{"compound": "substitutional nitrogen impurity (N_O) in amorphous InGaZnO₄", "system": "charge -1, as a nitride ion, with N bonded to Ga at 1.86 Å, Ga at 1.87 Å, In at 2.16 Å", "method": "DFT-r2SCAN", "remark": "a learned potential made the glass", "highest harmonic LVM wavenumber of the defect in a rigid host [cm⁻¹]": 722, "Bader effective charge of that N [e]": -1.57}